Computed values

Compound, Space group, System, Functional, Remark, Highest Γ-point phonon frequency [1/cm]
magnesium germanium diphosphide, I-42d, +1% equibiaxial strain in (100), DFT-PBEsol, without LO-TO splitting, 376
Sc4HfTiIr6, C2/m, +1% equibiaxial strain in (100), PET-OMat-S (machine-learned potential), without LO-TO splitting, 277
Ni3Si, Pm-3m, -, HSE12s, without LO-TO splitting, 334
calcium metaborate, Cccm, -, r2SCAN+D3(BJ), without LO-TO splitting, 1254
Sr2ThLi2Se5, C2/m, -, DFT-PBEsol, without LO-TO splitting, 379
Pd3Zn2Al, Cmmm, -, DFT-PBEsol, without LO-TO splitting, 296
CsAuCdSe2, Cmme, -1.5% equibiaxial strain in (001), DFT-PBEsol, without LO-TO splitting, 231
CdIn2Te2Se2, C2, -, DFT (r2SCAN), without LO-TO splitting, 198
TiCu3, Pmmn, -, HSE12, without LO-TO splitting, 267
Ga2NAs, P-4m2, -, DFT (r2SCAN), without LO-TO splitting, 469
AuGa2AlSb4, C2/m, -, DFT-PBEsol, without LO-TO splitting, 222
ZrSc2Pt3Pd3In3, Imm2, +2% biaxial strain in the (100) plane, PET-MAD-S 1.6 (machine-learned potential), without LO-TO splitting, 206
InGa6P7, R3m, +2% biaxial (0001) strain at constant perpendicular cell length, DFT-PBEsol, without LO-TO splitting, 372
strontium hafnium oxide, Cmcm, +1.5% equibiaxial strain in (001), DFT (r2SCAN), without LO-TO splitting, 740
Sc3AsS2Se4, Cm, "+2.25% strain along the [010] axis, no transverse cell relaxation", rVV10, without LO-TO splitting, 300
L10 VIr, P4/mmm, +1% biaxial strain in the (100) plane, DFT-PBEsol, without LO-TO splitting, 236